First-principles data

[r²SCAN+rVV10] one W atom on free-standing monolayer h-BN with a four-atom hole (one N and its three neighbours) whose 6 rim atoms each carry one H, where it lands: shortest W-H distance = 2.78 angstrom